DFT results

| Compound | Space group | experimental value | Method | E_form [eV/atom] |
|---|---|---|---|---|
| Rb3PbSc2O4 | P1, triclinic | - | r2SCAN+rVV10 | -2.38 |
| PbHg2Se2Cl2 | I212121 | - | PBE | -0.62 |
| YO | R-3m, rhombohedral | - | PBE | -2.87 |
| K2NiCoCl6 | P4/mmm, tetragonal | - | r2SCAN+U+rVV10 | -1.51 |
| Cs2Ag2CrSe4 | Ibam, orthorhombic | - | r2SCAN+rVV10 | -0.80 |
| Y2Pt3Al | Immm, orthorhombic | - | r2SCAN | -1.25 |
| Mo2P3 | P-6m2, hexagonal | - | r2SCAN | -0.61 |
| BaHfS3 | Pnma, orthorhombic | - | r2SCAN+rVV10 | -2.16 |
| NaCrTiO4 | P21/m | - | r2SCAN+U | -2.70 |
| Ca2Fe3O8 | P-1 | - | r2SCAN | -2.08 |
| MnNi4P | Pmn2_1, orthorhombic | - | r2SCAN | -0.33 |
| MnFeF5 | C2/c | - | r2SCAN+U | -2.76 |
| Tl2PbSiTe4 | I-42m, tetragonal | - | r2SCAN+rVV10 | -0.30 |
| Cu2Fe5S8 | P-4m2, tetragonal | - | r2SCAN | -0.47 |
| Rb2LiYF6 | Fm-3m, cubic | - | r2SCAN | -3.61 |
| RbMnVS4 | I-4 | - | PBE | -0.89 |
| CaFe2O4 | Pna2_1, orthorhombic | CaFe2O4 (Pnma): formation enthalpy = -2.251 eV/atom (298 K) | r2SCAN+U | -2.03 |
| CaZrO3 | R-3 | CaZrO3 (Pnma): formation enthalpy = -1765.2 kJ/mol, or -3.6591 eV/atom (298 K) | HSE06 | -3.42 |
| RbCrHfF7 | Cmcm | - | r2SCAN+U | -3.50 |
| Cr3O8 | P-1 | - | r2SCAN | -1.78 |
| Tl3Mn3O3(BO3)2 | P321 | - | r2SCAN | -1.82 |
| RuIr3 | I4/mmm | - | r2SCAN | -0.04 |
| CaU3O10 | P1, triclinic | - | r2SCAN | -3.31 |
| CsAuCl2F | I4/mmm | - | PBE | -1.30 |